First-principles data

| compound | space group | system | method | calculated bandgap energy [eV] |
|---|---|---|---|---|
| monoclinic Sn5Au6 | C2/c | - | r²SCAN+SOC | 0.00 |
| monoclinic C6H11Cl3O2 | P2_1/c | P = 2 GPa | r²SCAN+D3(BJ) | 5.77 |